DFT results

Calculations on one H2S molecule on free-standing single-layer graphene with one O-substituted nanopore (six C atoms of one ring removed, 6 edge C → O) with transition-state theory on HSE06-D3(BJ) on r2SCAN+rVV10 geometries (remark: not checked against measurements; rough, by a factor of ten or more; no tunnelling) yield a log10 of the rate of crossing the barrier through the sheet in s⁻¹ (per opening, from the gas at 1 bar, 25 °C) of -12.4 and a log10 of the rate of crossing the barrier through the sheet in s⁻¹ (per opening, from the gas at 1 bar, 400 °C) of -2.5.

With transition-state theory on r2SCAN+rVV10, we obtain for one HCl molecule on free-standing monolayer h-BN with a six-atom hole (one ring) whose 6 rim atoms each carry one H (remark: not checked against measurements; rough, by a factor of ten or more; no tunnelling) a log10 of the rate of crossing the barrier through the sheet in s⁻¹ (per opening, from the gas at 1 bar, 25 °C) of -26.7, a log10 of the prefactor for crossing the barrier through the sheet in s⁻¹ (per opening, from the gas at 1 bar, 25 °C) of 3.9, a log10 of the rate of crossing the barrier through the sheet in s⁻¹ (per opening, from the gas at 1 bar, 400 °C) of -9.1 and a log10 of the prefactor for crossing the barrier through the sheet in s⁻¹ (per opening, from the gas at 1 bar, 400 °C) of 4.5.

Calculations on one CO molecule on a suspended pristine bilayer of hexagonal SiO2 with transition-state theory on HSE06-D3(BJ) on r2SCAN+rVV10 geometries (remark: not checked against measurements; rough, by a factor of ten or more; no tunnelling) yield a log10 of the rate of crossing the barrier through the sheet in s⁻¹ (per opening, from the gas at 1 bar, 25 °C) of -9.7 and a log10 of the rate of crossing the barrier through the sheet in s⁻¹ (per opening, from the gas at 1 bar, 400 °C) of -1.6.

Calculations on one Ar atom on free-standing monolayer h-BN with a four-atom hole (one N and its three neighbours) whose 6 rim atoms are replaced by O with transition-state theory on RPBE-D3(0) on r2SCAN+rVV10 geometries (remark: not checked against measurements; rough, by a factor of ten or more; no tunnelling) yield a log10 of the rate of crossing the barrier through the sheet in s⁻¹ (per opening, from the gas at 1 bar, 25 °C) of -21.9 and a log10 of the rate of crossing the barrier through the sheet in s⁻¹ (per opening, from the gas at 1 bar, 400 °C) of -6.4.

Calculations on one He atom on free-standing monolayer h-BN with a four-atom hole (one N and its three neighbours) whose 6 rim atoms are replaced by O with transition-state theory on rev-vdW-DF2 on r2SCAN+rVV10 geometries (remark: not checked against measurements; rough, by a factor of ten or more; no tunnelling) yield a log10 of the rate of crossing the barrier through the sheet in s⁻¹ (per opening, from the gas at 1 bar, 25 °C) of 4.7 and a log10 of the rate of crossing the barrier through the sheet in s⁻¹ (per opening, from the gas at 1 bar, 400 °C) of 6.2.